Relaxed structures from a DFT study of SiClI2 adsorbed on Si-terminated Mo5Si3(110)

They can include metastable forms and reference structures, such as a clean host or a free molecule. Learned potentials proposed many of the starting structures, and made any amorphous part.

A slab (ClI2Mo30Si25), relaxed in rev-vdW-DF2 with the first 21 atoms held:
58
Lattice="10.0396 0 0 -0.743 10.012 0 0 0 22.5" pbc="T T F"
Si 9.141 0.834 6
Si 7.344 2.503 6
Si 5.547 4.172 6
Si 3.75 5.84 6
Si 1.953 7.509 6
Si 0.156 9.178 6
Mo 6.842 0.161 7.01
Mo 1.4 1.508 7.01
Mo 3.248 3.498 7.01
Mo 7.846 4.845 7.01
Mo -0.346 6.835 7.01
Mo 4.251 8.183 7.01
Si 4.121 0.834 7.129
Si 0.527 4.172 7.129
Si 6.973 7.509 7.129
Mo 8.93 2.409 8.058
Mo 5.758 2.597 8.058
Mo 5.335 5.746 8.058
Mo 2.164 5.935 8.058
Mo 1.741 9.083 8.058
Mo 8.61 9.272 8.058
Si 0.777 0.842 9.387
Si 7.461 0.835 9.38
Mo 1.417 3.347 9.43
Si 3.875 4.165 9.38
Si 7.21 4.162 9.376
Mo -0.361 4.995 9.39
Mo 7.859 6.685 9.39
Si 0.287 7.517 9.376
Si 3.633 7.512 9.387
Mo 6.084 8.335 9.43
Mo 5.008 0.008 9.47
Mo 3.231 1.657 9.469
Mo 8.936 2.408 10.731
Mo 5.334 5.753 10.731
Mo 2.171 5.923 10.726
Mo 8.597 9.278 10.726
Mo 5.727 2.564 10.761
Mo 1.768 9.113 10.762
Si 0.439 4.25 11.736
Mo 7.836 4.835 11.709
Mo -0.345 6.836 11.711
Si 7.057 7.428 11.737
Mo 6.878 0.138 11.814
Mo 1.38 1.535 11.837
Mo 3.223 3.531 11.815
Mo 4.28 8.165 11.838
Si 4.112 0.825 11.888
Si 9.145 0.839 12.785
Si 7.34 2.517 12.788
Si 5.561 4.168 12.788
Si 3.754 5.844 12.785
Si 1.934 7.492 12.758
Si 0.139 9.157 12.758
I 2.035 2.821 14.265
I 5.512 8.915 14.266
Si 4.277 1.006 14.411
Cl 2.208 9.588 15.358

A slab (ClI2Mo30Si25), relaxed in rev-vdW-DF2 with the first 21 atoms held:
58
Lattice="10.0396 0 0 -0.743 10.012 0 0 0 22.5" pbc="T T F"
Si 9.141 0.834 6
Si 7.344 2.503 6
Si 5.547 4.172 6
Si 3.75 5.84 6
Si 1.953 7.509 6
Si 0.156 9.178 6
Mo 6.842 0.161 7.01
Mo 1.4 1.508 7.01
Mo 3.248 3.498 7.01
Mo 7.846 4.845 7.01
Mo -0.346 6.835 7.01
Mo 4.251 8.183 7.01
Si 4.121 0.834 7.129
Si 0.527 4.172 7.129
Si 6.973 7.509 7.129
Mo 8.93 2.409 8.058
Mo 5.758 2.597 8.058
Mo 5.335 5.746 8.058
Mo 2.164 5.935 8.058
Mo 1.741 9.083 8.058
Mo 8.61 9.272 8.058
Si 0.776 0.839 9.387
Si 7.46 0.841 9.378
Mo 1.415 3.347 9.428
Si 3.875 4.166 9.383
Si 7.212 4.163 9.378
Mo -0.361 4.993 9.395
Mo 7.858 6.685 9.396
Si 0.285 7.516 9.382
Si 3.628 7.512 9.381
Mo 6.082 8.336 9.426
Mo 5.008 0.009 9.463
Mo 3.227 1.661 9.459
Mo 8.938 2.402 10.741
Mo 5.727 2.566 10.749
Mo 5.329 5.762 10.733
Mo 2.178 5.919 10.727
Mo 8.586 9.285 10.725
Mo 1.765 9.112 10.771
Si 0.45 4.245 11.744
Mo 7.841 4.833 11.717
Mo -0.333 6.842 11.729
Si 7.064 7.426 11.746
Mo 6.872 0.114 11.806
Mo 1.364 1.54 11.839
Mo 3.217 3.537 11.821
Mo 4.3 8.167 11.82
Si 4.081 0.839 11.861
Si 9.13 0.829 12.804
Si 7.324 2.503 12.784
Si 5.565 4.168 12.779
Si 3.762 5.852 12.8
Si 1.951 7.499 12.761
Si 0.131 9.161 12.761
Cl 5.332 9.06 13.926
Si 4.494 1.025 14.309
I 2.114 2.735 14.277
I 2.18 9.237 15.495

A slab (ClI2Mo30Si25), relaxed in rev-vdW-DF2 with the first 21 atoms held:
58
Lattice="10.0396 0 0 -0.743 10.012 0 0 0 22.5" pbc="T T F"
Si 9.141 0.834 6
Si 7.344 2.503 6
Si 5.547 4.172 6
Si 3.75 5.84 6
Si 1.953 7.509 6
Si 0.156 9.178 6
Mo 6.842 0.161 7.01
Mo 1.4 1.508 7.01
Mo 3.248 3.498 7.01
Mo 7.846 4.845 7.01
Mo -0.346 6.835 7.01
Mo 4.251 8.183 7.01
Si 4.121 0.834 7.129
Si 0.527 4.172 7.129
Si 6.973 7.509 7.129
Mo 8.93 2.409 8.058
Mo 5.758 2.597 8.058
Mo 5.335 5.746 8.058
Mo 2.164 5.935 8.058
Mo 1.741 9.083 8.058
Mo 8.61 9.272 8.058
Mo 5.005 0.011 9.446
Si 0.776 0.831 9.378
Si 7.457 0.819 9.389
Mo 3.238 1.652 9.424
Mo 1.408 3.349 9.422
Si 3.876 4.174 9.379
Si 7.212 4.176 9.379
Mo -0.36 4.987 9.423
Mo 7.849 6.69 9.423
Si 0.282 7.505 9.373
Si 3.638 7.525 9.412
Mo 6.08 8.328 9.455
Mo 8.933 2.402 10.717
Mo 5.747 2.57 10.723
Mo 5.322 5.792 10.747
Mo 2.155 5.921 10.696
Mo 1.77 9.08 10.739
Mo 8.585 9.257 10.723
Mo 1.428 1.514 11.727
Mo 3.231 3.461 11.721
Mo 7.835 4.859 11.729
Mo -0.407 6.807 11.71
Si 4.127 0.83 11.817
Si 0.52 4.165 11.827
Si 6.958 7.514 11.828
Mo 6.901 0.189 11.888
Mo 4.188 8.165 11.948
Si 7.344 2.56 12.748
Si 5.531 4.174 12.728
Si 1.84 7.423 12.746
Si 0.154 9.163 12.719
Si 9.219 0.861 12.767
Si 3.691 5.764 12.768
Si 6.285 9.838 14.329
I 3.991 8.657 14.828
Cl 7.559 8.45 15.272
I 7.074 1.777 15.959

A slab (ClI2Mo30Si25), relaxed in rev-vdW-DF2 with the first 21 atoms held:
58
Lattice="10.0396 0 0 -0.743 10.012 0 0 0 22.5" pbc="T T F"
Si 9.141 0.834 6
Si 7.344 2.503 6
Si 5.547 4.172 6
Si 3.75 5.84 6
Si 1.953 7.509 6
Si 0.156 9.178 6
Mo 6.842 0.161 7.01
Mo 1.4 1.508 7.01
Mo 3.248 3.498 7.01
Mo 7.846 4.845 7.01
Mo -0.346 6.835 7.01
Mo 4.251 8.183 7.01
Si 4.121 0.834 7.129
Si 0.527 4.172 7.129
Si 6.973 7.509 7.129
Mo 8.93 2.409 8.058
Mo 5.758 2.597 8.058
Mo 5.335 5.746 8.058
Mo 2.164 5.935 8.058
Mo 1.741 9.083 8.058
Mo 8.61 9.272 8.058
Mo 5.003 0.018 9.425
Si 0.787 0.848 9.38
Si 7.458 0.843 9.38
Si 3.862 4.159 9.408
Si 7.221 4.167 9.376
Mo -0.352 4.991 9.424
Mo 7.859 6.691 9.424
Si 0.289 7.501 9.38
Si 3.62 7.51 9.378
Mo 6.091 8.333 9.425
Mo 3.239 1.66 9.454
Mo 1.416 3.353 9.456
Mo 8.952 2.416 10.73
Mo 5.72 2.608 10.744
Mo 5.354 5.766 10.697
Mo 2.179 5.895 10.745
Mo 1.746 9.108 10.731
Mo 8.605 9.271 10.696
Mo 6.828 0.166 11.738
Mo 7.897 4.873 11.713
Mo -0.337 6.825 11.736
Mo 4.273 8.231 11.717
Si 4.118 0.833 11.824
Si 0.527 4.17 11.824
Si 6.98 7.518 11.837
Mo 1.367 1.48 11.866
Mo 3.289 3.534 11.934
Si 7.349 2.52 12.729
Si 1.969 7.513 12.73
Si 9.09 0.792 12.756
Si 5.643 4.259 12.756
Si 3.827 5.934 12.76
Si 0.121 9.126 12.751
Si 1.603 1.824 14.297
Cl 3.183 3.316 14.555
I 9.812 2.889 15.671
I 1.729 9.991 15.788

A slab (ClI2Mo30Si25), relaxed in rev-vdW-DF2 with the first 21 atoms held:
58
Lattice="10.0396 0 0 -0.743 10.012 0 0 0 22.5" pbc="T T F"
Si 9.141 0.834 6
Si 7.344 2.503 6
Si 5.547 4.172 6
Si 3.75 5.84 6
Si 1.953 7.509 6
Si 0.156 9.178 6
Mo 6.842 0.161 7.01
Mo 1.4 1.508 7.01
Mo 3.248 3.498 7.01
Mo 7.846 4.845 7.01
Mo -0.346 6.835 7.01
Mo 4.251 8.183 7.01
Si 4.121 0.834 7.129
Si 0.527 4.172 7.129
Si 6.973 7.509 7.129
Mo 8.93 2.409 8.058
Mo 5.758 2.597 8.058
Mo 5.335 5.746 8.058
Mo 2.164 5.935 8.058
Mo 1.741 9.083 8.058
Mo 8.61 9.272 8.058
Mo 5 0.007 9.377
Si 0.779 0.85 9.445
Si 7.485 0.841 9.381
Mo 3.233 1.661 9.409
Si 3.861 4.176 9.383
Si 7.231 4.164 9.377
Mo -0.347 4.988 9.434
Mo 7.854 6.687 9.428
Si 0.269 7.52 9.386
Si 3.617 7.501 9.377
Mo 6.087 8.325 9.417
Mo 1.417 3.347 9.463
Mo 5.721 2.601 10.708
Mo 5.338 5.762 10.713
Mo 1.73 9.105 10.742
Mo 8.969 2.401 10.793
Mo 2.16 5.894 10.751
Mo 8.592 9.278 10.779
Mo 6.688 0.12 11.676
Si 4.134 0.784 11.723
Mo 7.874 4.861 11.717
Mo -0.359 6.797 11.729
Mo 4.23 8.177 11.721
Mo 3.28 3.532 11.828
Si 0.514 4.16 11.839
Si 6.962 7.502 11.824
Mo 1.475 1.541 12.028
Si 7.26 2.488 12.703
Si 1.929 7.492 12.749
Si 8.814 0.673 12.843
Si 5.604 4.234 12.75
Si 3.773 5.879 12.808
Si 0.163 9.141 12.761
Si 0.262 1.531 14.323
I 3.145 2.282 14.318
Cl 9.69 3.286 15.291
I -0.056 9.919 16.183
